Simulation summary

reaction Hf(MeCp)2* → Hf(MeCp)* + (MeCp)* on Si-terminated HfSi(210) (axes b < c < a) by harmonic transition-state theory on optB88-vdW//rev-vdW-DF2 (remark: the same calculation in rev-vdW-DF2 missed its lab check on barriers) -> log10(kf/s⁻¹) at 200 °C 5.4, log10(kf/s⁻¹) at 300 °C 6.8, log10(kf/s⁻¹) at 400 °C 7.8, log10(k_rev/s⁻¹) at 300 °C, per site at unit coverages 4.2
the reaction SiH2Cl2* → SiH2Cl* + Cl* on Ni-terminated δ-Ni2Si(100) (axes b < a < c) precovered with 22.9 Ni per nm², 1.05 nm² cell by harmonic transition-state theory on r2SCAN+rVV10//rev-vdW-DF2 (remark: the same calculation in rev-vdW-DF2 missed its lab check on clean surfaces' barriers; may include the slab's own magnetism; an adsorbed state may be short-lived; it may split as it lands; the path may rise further; only an estimate, as no saddle converged; further bonds break past the saddle) -> log10(kf/s⁻¹) at 200 °C 12.0, log10(kf/s⁻¹) at 300 °C 12.0, log10(kf/s⁻¹) at 400 °C 12.1
surface reaction Al(C₂H₅)₃* → Al(C₂H₅)₂* + C₂H₅* on NiAl(110) (Al/Ni termination) precovered with 1.2 iPr-dad/nm², 1.64 nm² cell, iPr-dad: 1,4-diisopropyl-1,4-diazabutadiene by harmonic transition-state theory on RPBE//rev-vdW-DF2 (remark: no saddle, and the path may rise further; may be too fast, as any rise to the separated fragments isn't counted; the reactant is unbound in this method, so this means little) -> log10(kf/s⁻¹) at 200 °C 13.0, log10(kf/s⁻¹) at 300 °C 13.1, log10(kf/s⁻¹) at 400 °C 13.1
reaction Al(dmap)Cl* → Al(dmap)* + Cl* on Al/Cu-terminated η2-CuAl(001) (axes b < c < a), dmap: 1-dimethylamino-2-propoxide by harmonic transition-state theory on RPBE//rev-vdW-DF2 (remark: the saddle has no imaginary mode on a rigid slab) -> log10(kf/s⁻¹) at 200 °C 7.3, log10(kf/s⁻¹) at 300 °C 8.2, log10(kf/s⁻¹) at 400 °C 8.8, log10(k_rev/s⁻¹) at 300 °C, per site at unit coverages 7.8
H transfer from adsorbed CH₃CH(CH₃)OH to the surface, leaving adsorbed CH₃C(CH₃)OH, on Ru(0001) already bearing 1.9 MeCp ligands per square nanometer, A = 1.59 nm² by harmonic transition-state theory on r2SCAN+rVV10//rev-vdW-DF2 (remark: the same calculation in rev-vdW-DF2 missed its lab check on clean surfaces' barriers; may be too fast, as any rise to the separated fragments isn't counted) -> log10(kf/s⁻¹) at 200 °C 4.2, log10(kf/s⁻¹) at 300 °C 5.6, log10(kf/s⁻¹) at 400 °C 6.7
scission of surface-bound CCHCHC(O)CCHCHC into surface-bound CCHCHCCO and CHCHC on Pt(111) by harmonic transition-state theory on optB88-vdW//rev-vdW-DF2 (remark: the same calculation in rev-vdW-DF2 missed its lab check on barriers) -> log10(kf/s⁻¹) at 200 °C 3.2, log10(kf/s⁻¹) at 300 °C 5.2, log10(kf/s⁻¹) at 400 °C 6.5, log10(k_rev/s⁻¹) at 300 °C, per site at unit coverages 1.5
reaction Rh(CH2CHCHCH2)(Cp)* → Rh(cyclo[CCHCHCHCH])(CH2CHCHCH2)* + H* on Rh(211) precovered with 7.3 CO per nm², A = 1.78 nm² by harmonic transition-state theory on optB88-vdW//rev-vdW-DF2 (remark: the same calculation in rev-vdW-DF2 missed its lab check on clean surfaces' barriers; may be too fast, as any rise to the separated fragments isn't counted) -> log10(kf/s⁻¹) at 200 °C 0.1, log10(kf/s⁻¹) at 300 °C 2.3, log10(kf/s⁻¹) at 400 °C 3.9, log10(reaction probability per collision from the gas) at 300 °C, site blocking by the layer ignored 0.0
breakdown of Zn(C₂H₅)₂* into Zn(C₂H₅)* and C₂H₅* on an Mo(110) surface carrying a preadsorbed I layer of 5.3 atoms per nm², A = 1.12 nm² by harmonic transition-state theory on optB88-vdW//rev-vdW-DF2 (remark: the same calculation in rev-vdW-DF2 missed its lab check on clean surfaces' barriers; may be too fast, as any rise to the separated fragments isn't counted) -> log10(kf/s⁻¹) at 200 °C 11.6, log10(kf/s⁻¹) at 300 °C 11.8, log10(kf/s⁻¹) at 400 °C 11.9, log10(reaction probability per collision from the gas) at 300 °C, site blocking by the layer ignored 0.0